First-principles data

Si3Ge (P-4m2) with As on 1.56% of the Ge sites (1.9×10²⁰ cm⁻³) (ordered alloy, periodic array of neutral dopants, at the undoped r2SCAN lattice) was studied in r2SCAN meta-GGA (remark: the same calculation in HSE06 missed its lab check), where its change from spin-orbit coupling in the optical effective mass (undoped host with as many electrons in rigid bands) equals 0.0 %.
P-4m2 Si3Ge containing P_Ge substitutional defects at 7.5×10²⁰ cm⁻³ (6.25% of all Ge sites) (long-range-ordered alloy, regularly spaced neutral dopants, constrained to the pristine r2SCAN cell) was studied in r2SCAN meta-GGA (remark: the same calculation in HSE06 missed its lab check), where its change from spin-orbit coupling in the optical effective mass (undoped host with as many electrons in rigid bands) equals 0.0 %.
the F-43m SiGe host with indium incorporated at 3.7% of the silicon lattice positions (8.7×10²⁰ cm⁻³) (long-range-ordered alloy, regularly spaced neutral dopants, constrained to the pristine r2SCAN cell) was studied in r2SCAN meta-GGA (remark: the same calculation in HSE06 missed its lab check), where its change from spin-orbit coupling in the optical effective mass (undoped host with as many holes in rigid bands) equals 8 %.
Within r2SCAN meta-GGA, SnO2 (tetragonal, P42/mnm) with 2.08% H occupancy of the O site (1.1×10²¹ cm⁻³) (periodic arrangement of neutral dopant atoms, cell size and shape as in the undoped r2SCAN bulk) (remark: the same calculation in HSE06 missed its lab check) is found to have a change from spin-orbit coupling in the optical effective mass (undoped host with as many electrons in rigid bands) of 0.0 %.
Within r²SCAN on r²SCAN+rVV10 geometries, 2H-WS2 (space group P63/mmc) with N replacing 2.08% of the S atoms (7.7×10²⁰ cm⁻³) (charge-neutral periodic doped supercell of the layered bulk, at the pristine r2SCAN+rVV10 lattice parameters) (remark: the same calculation in HSE06 missed its lab check) is found to have a change from spin-orbit coupling in the optical effective mass (undoped host with as many holes in rigid bands) of 0.0 %.
2H-WS2 (P63/mmc) with Cl on 6.25% of the S sites (2.3×10²¹ cm⁻³) (bulk layered crystal, periodic array of neutral dopants, at the undoped r2SCAN+rVV10 lattice) was studied in r²SCAN on r²SCAN+rVV10 geometries (remark: the same calculation in HSE06 missed its lab check), where its change from spin-orbit coupling in the optical effective mass (undoped host with as many electrons in rigid bands) equals 14 %.
ZnO (hexagonal, P63mc) with 6.25% F occupancy on the O site (2.6×10²¹ cm⁻³) (periodic arrangement of neutral dopant atoms, cell size and shape as in the undoped r2SCAN bulk) was studied in r2SCAN meta-GGA (remark: the same calculation in HSE06 missed its lab check), where its change from spin-orbit coupling in the optical effective mass (undoped host with as many electrons in rigid bands) equals 0.0 %.
Within r²SCAN on r²SCAN+rVV10 geometries, 2H-MoTe2 (space group P63/mmc) with Nb replacing 3.12% of the Mo atoms (4.1×10²⁰ cm⁻³) (charge-neutral periodic doped supercell of the layered bulk, at the pristine r2SCAN+rVV10 lattice parameters) (remark: the same calculation in HSE06 missed its lab check) is found to have a change from spin-orbit coupling in the optical effective mass (undoped host with as many holes in rigid bands) of -12 %.
As-doped 3C-SiC (F-43m) with 3.7% of the C sites substituted (1.8×10²¹ cm⁻³) (periodic arrangement of neutral dopant atoms, cell size and shape as in the undoped r2SCAN bulk) was studied in r2SCAN meta-GGA (remark: the same calculation in HSE06 missed its lab check), where its change from spin-orbit coupling in the optical effective mass (undoped host with as many electrons in rigid bands) equals 0.0 %.
Within r2SCAN meta-GGA, heavily doped Si (Fd-3m) with Sb substituting for 1.56% of the host atoms (7.7×10²⁰ cm⁻³) (periodic arrangement of neutral dopant atoms, cell size and shape as in the undoped r2SCAN bulk) (remark: the same calculation in HSE06 missed its lab check) is found to have a change from spin-orbit coupling in the optical effective mass (undoped host with as many electrons in rigid bands) of 0.0 %.
Within r2SCAN meta-GGA, P-doped 3C-SiC (F-43m, 4.5×10²⁰ cm⁻³, 0.926% of C sites substituted) (periodic arrangement of neutral dopant atoms, cell size and shape as in the undoped r2SCAN bulk) (remark: the same calculation in HSE06 missed its lab check) is found to have a change from spin-orbit coupling in the optical effective mass (undoped host with as many electrons in rigid bands) of 0.0 %.
the F-43m GaAs host with selenium incorporated at 1.56% of the arsenic lattice positions (3.4×10²⁰ cm⁻³) (periodic arrangement of neutral dopant atoms, cell size and shape as in the undoped r2SCAN bulk) was studied in r2SCAN meta-GGA (remark: the same calculation in HSE06 missed its lab check), where its change from spin-orbit coupling in the optical effective mass (undoped host with as many electrons in rigid bands) equals 1 %.
Within r2SCAN meta-GGA, the F-43m InAs host with silicon incorporated at 3.7% of the arsenic lattice positions (6.6×10²⁰ cm⁻³) (ordered neutral dopants, lattice constants fixed at pristine r2SCAN+rVV10 values) (remark: the same calculation in HSE06 missed its lab check) is found to have a change from spin-orbit coupling in the optical effective mass (undoped host with as many holes in rigid bands) of 23 %.
Within r2SCAN meta-GGA, Te-doped 3C-SiC (F-43m, 7.6×10²⁰ cm⁻³, 1.56% of C sites substituted) (periodic arrangement of neutral dopant atoms, cell size and shape as in the undoped r2SCAN bulk) (remark: the same calculation in HSE06 missed its lab check) is found to have a change from spin-orbit coupling in the optical effective mass (undoped host with as many electrons in rigid bands) of 0.0 %.
InAs (F-43m) with Si on 6.25% of the As sites (1.1×10²¹ cm⁻³) (periodic array of neutral dopants, at the undoped r2SCAN+rVV10 lattice) was studied in r2SCAN meta-GGA (remark: the same calculation in HSE06 missed its lab check), where its change from spin-orbit coupling in the optical effective mass (undoped host with as many holes in rigid bands) equals 20 %.
Within r2SCAN meta-GGA, Bi-doped 3C-SiC (F-43m, 7.6×10²⁰ cm⁻³, 1.56% of Si sites substituted) (periodic arrangement of neutral dopant atoms, cell size and shape as in the undoped r2SCAN bulk) (remark: the same calculation in HSE06 missed its lab check) is found to have a change from spin-orbit coupling in the optical effective mass (undoped host with as many electrons in rigid bands) of 0.0 %.
3C-SiC (F-43m) with Bi on 0.926% of the C sites (4.5×10²⁰ cm⁻³) (periodic array of neutral dopants, at the undoped r2SCAN lattice) was studied in r2SCAN meta-GGA (remark: the same calculation in HSE06 missed its lab check), where its change from spin-orbit coupling in the optical effective mass (undoped host with as many electrons in rigid bands) equals 0.0 %.
3C-SiC (F-43m) with Sb on 6.25% of the C sites (3.0×10²¹ cm⁻³) (periodic array of neutral dopants, at the undoped r2SCAN lattice) was studied in r2SCAN meta-GGA (remark: the same calculation in HSE06 missed its lab check), where its change from spin-orbit coupling in the optical effective mass (undoped host with as many electrons in rigid bands) equals 0.0 %.
the F-43m SiGe host with boron incorporated at 3.12% of the silicon lattice positions (7.3×10²⁰ cm⁻³) (long-range-ordered alloy, regularly spaced neutral dopants, constrained to the pristine r2SCAN cell) was studied in r2SCAN meta-GGA (remark: the same calculation in HSE06 missed its lab check), where its change from spin-orbit coupling in the optical effective mass (undoped host with as many holes in rigid bands) equals 8 %.
SiGe (F-43m) with Al on 1.56% of the Si sites (3.7×10²⁰ cm⁻³) (ordered alloy, periodic array of neutral dopants, at the undoped r2SCAN lattice) was studied in r2SCAN meta-GGA (remark: the same calculation in HSE06 missed its lab check), where its change from spin-orbit coupling in the optical effective mass (undoped host with as many holes in rigid bands) equals 14 %.
Si3Ge (space group P-4m2) in which Al replaces 6.25% of the Ge atoms (7.5×10²⁰ cm⁻³) (long-range-ordered alloy, regularly spaced neutral dopants, constrained to the pristine r2SCAN cell) was studied in r2SCAN meta-GGA (remark: the same calculation in HSE06 missed its lab check), where its change from spin-orbit coupling in the optical effective mass (undoped host with as many holes in rigid bands) equals 5 %.
SnO2 (tetragonal, P42/mnm) with 4.17% Mo occupancy of the Sn site (1.1×10²¹ cm⁻³) (periodic arrangement of neutral dopant atoms, cell size and shape as in the undoped r2SCAN bulk) was studied in r2SCAN meta-GGA (remark: the same calculation in HSE06 missed its lab check; dopant states pin the Fermi level, so the carrier count is an estimate), where its change from spin-orbit coupling in the optical effective mass (undoped host with as many electrons in rigid bands) equals 0.0 %.
GaN (P63mc) with Be on 1.39% of the Ga sites (6.1×10²⁰ cm⁻³) (periodic array of neutral dopants, at the undoped r2SCAN lattice) was studied in r2SCAN meta-GGA (remark: the same calculation in HSE06 missed its lab check), where its change from spin-orbit coupling in the optical effective mass (undoped host with as many holes in rigid bands) equals 0.0 %.
Within r2SCAN meta-GGA, SiGe (F-43m) with Ga on 6.25% of the Ge sites (1.5×10²¹ cm⁻³) (ordered alloy, periodic array of neutral dopants, at the undoped r2SCAN lattice) (remark: the same calculation in HSE06 missed its lab check) is found to have a change from spin-orbit coupling in the optical effective mass (undoped host with as many holes in rigid bands) of 5 %.
Si3Ge (P-4m2) with P on 4.17% of the Si sites (1.5×10²¹ cm⁻³) (ordered alloy, periodic array of neutral dopants, site beside 4 Si, at the undoped r2SCAN lattice, site symmetry -42m) was studied in r2SCAN meta-GGA (remark: the same calculation in HSE06 missed its lab check; another form is close in energy, and other methods may prefer it), where its change from spin-orbit coupling in the optical effective mass (undoped host with as many electrons in rigid bands) equals 0.0 %.
Within r2SCAN meta-GGA, 3C-SiC (F-43m) with Te on 3.7% of the Si sites (1.8×10²¹ cm⁻³) (periodic array of neutral dopants, at the undoped r2SCAN lattice, site symmetry -43m) (remark: the same calculation in HSE06 missed its lab check; another form is close in energy, and other methods may prefer it) is found to have a change from spin-orbit coupling in the optical effective mass (undoped host with as many electrons in rigid bands) of 0.0 %.
Within r2SCAN meta-GGA, β-Ga2O3 (C2/m) with substitutional I_O at a concentration of 1.6×10²¹ cm⁻³ (2.78% of O sites) (periodic array of neutral dopants, site beside 3 Ga (1 of them tetrahedral), at the undoped r2SCAN lattice) (remark: the same calculation in HSE06 missed its lab check; forms that distort the whole host were lower) is found to have a change from spin-orbit coupling in the optical effective mass (undoped host with as many electrons in rigid bands) of 0.0 %.
Al-doped 4H-SiC (P6₃mc, 1.3×10²¹ cm⁻³, 2.78% of Si sites substituted) (periodic array of neutral dopants, site beside 4 C (hexagonal), at the undoped r2SCAN lattice, site symmetry 3m) was studied in r2SCAN meta-GGA (remark: the same calculation in HSE06 missed its lab check; another form is close in energy, and other methods may prefer it), where its change from spin-orbit coupling in the optical effective mass (undoped host with as many holes in rigid bands) equals 0.0 %.
B-doped 4H-SiC (P6₃mc, 1.3×10²¹ cm⁻³, 2.78% of Si sites substituted) (periodic array of neutral dopants, site beside 4 C (hexagonal), at the undoped r2SCAN lattice, site symmetry 3m) was studied in r2SCAN meta-GGA (remark: the same calculation in HSE06 missed its lab check; another form is close in energy, and other methods may prefer it), where its change from spin-orbit coupling in the optical effective mass (undoped host with as many holes in rigid bands) equals 0.0 %.
InP (F-43m) with Si on 6.25% of the In sites (1.2×10²¹ cm⁻³) (periodic array of neutral dopants, at the undoped r2SCAN+rVV10 lattice) was studied in r2SCAN meta-GGA (remark: the same calculation in HSE06 missed its lab check), where its change from spin-orbit coupling in the optical effective mass (undoped host with as many electrons in rigid bands) equals 0.0 %.
β-Ga2O3 (space group C2/m) doped with 9.5×10²⁰ cm⁻³ Cl substituting for 1.67% of the O (periodic array of neutral dopants, site beside 3 Ga (1 of them tetrahedral), at the undoped r2SCAN lattice) was studied in r2SCAN meta-GGA (remark: the same calculation in HSE06 missed its lab check), where its change from spin-orbit coupling in the optical effective mass (undoped host with as many electrons in rigid bands) equals 0.0 %.
Within r2SCAN meta-GGA, Si3Ge (P-4m2) containing 1.5×10²¹ cm⁻³ of substitutional P_Ge (12.5% of the Ge sublattice) (long-range-ordered alloy, regularly spaced neutral dopants, constrained to the pristine r2SCAN cell) (remark: the same calculation in HSE06 missed its lab check) is found to have a change from spin-orbit coupling in the optical effective mass (undoped host with as many electrons in rigid bands) of 0.0 %.